Calculated properties

formula	space group	functional	interband ε2 averaged over 800–2500 nm
Zr5Ru	C2/m	r2SCAN	42
TaFeRuIr	Pmmm	r2SCAN	43